Computed values

Q: What does DFT (r2SCAN) give for HfFeSi3 [P-6m2]?
A: The theoretical density is 7.27 g cm⁻³, the energy relative to the most stable decomposition products is 103 meV per atom, the cohesive energy per atom is 5.42 eV atom⁻¹ and the N(E_F) is 0.20 per eV per atom.

Q: What does DFT (r2SCAN) give for LiSc2Cr3O6(CO3)2 [R-3]?
A: The theoretical density is 3.72 g cm⁻³ and the cohesive energy per atom is 5.96 eV atom⁻¹.

Q: What does r²SCAN+U give for Cs3Fe3(BO3)4 [P-43m]?
A: The theoretical density is 2.99 g cm⁻³ and the energy relative to the most stable decomposition products is 62 meV per atom.

Task: estimate the DFT (r2SCAN) result for CsSr4YAs4 [P21/m].
Answer: theoretical density 3.97 g cm⁻³, energy relative to the most stable decomposition products 127 meV per atom and cohesive energy per atom 3.56 eV atom⁻¹